First-principles data

| formula | case | functional | remark | d(O_ads–Ru_surf), shortest [Å] | intramolecular O–C bond length of the adsorbed species [Å] | intramolecular C–H bond length of the adsorbed species [Å] |
|---|---|---|---|---|---|---|
| HCOO adsorbed on Ru(10-15) with a precoverage of 8.9 CO nm⁻² | slab cell with a surface area of 1.35 nm² | rev-vdW-DF2 | the search may have missed a lower arrangement of the layer | 2.12 | 1.27 | 1.11 |